First-principles data

V2OF4 [P-1, #2], Sn incorporated on the vanadium sublattice, site fraction 1/8 by PBEsol (remark: doubtful: it relaxed to a cell whose proportions differ from the given one's by over 8%) → theoretical widest gap near the Fermi level 0.213 eV, theoretical gap between filled and empty levels 0.213 eV